Computed values

We ran r2SCAN on KSrPd4 (space group F-43m) and found that its mean Bader basin volume (K) is 16.6 Å³, its mean Bader basin volume (Sr) is 18.0 Å³ and its mean Bader basin volume (Pd) is 21.3 Å³.
When In2 O8 Sn1 Te1 (space group Cmmm) is calculated with r2SCAN, the mean Bader basin volume (In) is 11.3 Å³, the mean Bader basin volume (Sn) is 10.5 Å³, the mean Bader basin volume (Te) is 8.7 Å³ and the mean Bader basin volume (O) is 13.4 Å³.